{"formula": "hydroxyl-terminated α-Al2O3(0001) at a bridging OH coverage of 15.3 nm⁻²", "case": "Al atom (in C4H13AlNO; bonded to H, O and N, and to 3 O of the surface) of the adsorbed product of the step O-AlH2(NEtMe2)* + H2O → O-AlH(OH)(NEtMe2)* + H2 (earlier: AlH3(NEtMe2) binds at O-H and loses H as H2), areal coverage of 0.73 per square nanometer", "xc": "r2SCAN ΔSCF on r2SCAN+rVV10 geometries", "remark": "its lab check passed, but had no case like this; its calibration, in a metal, may not carry over; the product may have lower forms", "Al 2p3/2 binding energy (referenced to the vacuum level of the adsorbate-free surface, calibrated to one measured line) [eV]": 77.37}